DFT results

[PBEsol+D3] C₉H₇N₃OTe (#2): average electron effective mass = 3.42 m_0